| compound | symmetry | functional | result |
|---|---|---|---|
| TiCrMn | Imma | r2SCAN | dNN(Cr–Cr) 2.36 Å; shortest Cr–Mn bond length 2.41 Å; shortest Ti–Mn bond length 2.80 Å |
| rhombohedral LuInB₂O₆ | R3̄ | r2SCAN | formation enthalpy -2.80 eV per atom |
| rhombohedral YInTe₂ (yttrium indium telluride) | R3̄m | r²SCAN+rVV10 | N(EF) with SOC 0.02 per eV per atom |
| orthorhombic intermetallic Ni₅Ir₂Zn | Fmm2 | r²SCAN + SOC | anisotropy constant K 1.75 MJ/m³; magnetocrystalline anisotropy energy 0.15 meV per magnetic atom; μ₀H_a 9.5 T; magnetic hardness parameter √(K/(μ₀M_s²)) 3.20; theoretical limit of the magnetic energy product (BH)_max 43 kJ/m³; spin-only magnetisation 0.46 T |